[HSE06 + transition-state theory with a kT/h prefactor] O vacancy near an interface of the Al-doped HfO₂/SiO₂ bilayer on Si(001), 0.8 Å into the amorphous SiO2 from interface 2, the first interface of SiO2 with HfO2, total charge +1, reaction: among the atoms of Si-H-Si, a step that breaks Si-H, O-Si and Hf-O and forms Si-Si, O-Hf, O-Hf, O-H, O-Hf and O-Al (remark: one path at one site in one model; a more direct path may be much lower; an end point may not be fully relaxed; may include a change elsewhere in the stack; the products have a lower arrangement; not checked against measurements): log10(k_reverse [s⁻¹]) at 125 °C, incl. ZPE = -4.6, log10(k_reverse [s⁻¹]) at 400 °C, incl. ZPE = 2.8
[HISS + transition-state theory with a kT/h prefactor] an O vacancy near the interface of amorphous La2O3 on amorphous SiO2, 1.2 Å into the amorphous SiO2 from interface 1, total charge 0, reaction: Si-Si + a free H atom → Si• + H-Si, or a bridge of H (remark: one path at one site in one model; not checked against measurements): log10(k_reverse [s⁻¹]) at 125 °C, incl. ZPE = -1.5, log10(k_reverse [s⁻¹]) at 400 °C, incl. ZPE = 4.6
[r2SCAN + transition-state theory with a kT/h prefactor] Si₂Ge≡Ge• centre near the SiO₂/relaxed Si₀.₅Ge₀.₅(001) interface, 1.4 Å into the Si0.5Ge0.5 from interface 1, total charge +1, reaction: Ge-H → bare Ge + H in a nearby bond (remark: one path at one site in one model; the same calculation in HSE06 missed its lab check): log10(k_reverse [s⁻¹]) at 125 °C, incl. ZPE = 7.7, log10(k_reverse [s⁻¹]) at 400 °C, incl. ZPE = 10.0